DFT results

r²SCAN predicts that Ru$_{2}$InSi (space group P4/mmm, #123) (remark: metallic, and in good metals electrons carry most of the heat) has a B/G of 2.36, a longitudinal sound velocity v$_{L}$ of 5.80 km/s, a transverse sound velocity of 3.02 km/s, a Debye velocity of 3.38 km/s, a Debye temperature of 413 K and a minimal lattice thermal conductivity (k$_{min}$) of 1.1 W/mK.